{"formula": "AlInCu₂S₂Se₂", "sg": "P1", "case": "titanium substitutional on indium, substitution level 1/4", "xc": "HSE06", "calculated max. energy gap near EF [eV]": 1.930, "calculated energy of the lowest unoccupied state relative to the highest occupied state [eV]": 1.930, "M_tot per cell [μB]": 1, "maximum atom-resolved spin moment [μB]": 0.905}
{"formula": "Ga₄Ti₂La", "sg": "I4/mmm", "xc": "PBEsol", "K0 [GPa]": 95}
{"formula": "CdZn3S3Te", "sg": "P3m1", "case": "neutral Zn vacancy (site 4 of 6), 48-atom cell, from the pure elements", "xc": "MACE-MPA-0 (machine-learned potential)", "defect formation enthalpy ΔHf [eV]": 3.24}
{"formula": "Al₃Ru₄B₂", "sg": "P4/mmm", "case": "neutral vacant aluminum site (next to 2 Al, 4 B and 8 Ru), 36-atom simulation cell, with respect to the elemental phases", "xc": "HSE06", "remark": "doubtful: it includes the strain energy of another functional's geometry", "defect formation enthalpy ΔHf [eV]": 3.13}
{"formula": "Ni₃Ba", "sg": "R3̄m", "case": "(112̄0) face, 4.1 Å thin film", "xc": "r2SCAN", "vacuum work function [eV]": 3.32}
{"formula": "AlZn₂AgS₄", "sg": "I4̄2m", "case": "gold substitutional on zinc, substitution level 1/8", "xc": "r2SCAN+rVV10", "ΔE_sub [eV]": 2.95}
{"formula": "YZnPS", "sg": "R-3m", "case": "sheet, 1 layer", "xc": "rVV10", "hole effective mass (harmonic mean over directions) [m0]": 0.211}
{"formula": "PtLaGe₂", "sg": "Cmcm", "case": "(001) face, 6.6 Å thin film", "xc": "r2SCAN+SOC", "near-Fermi-level density of states (DOS, window half-width ≈ 0.2 eV) [states/eV per atom]": 0.700}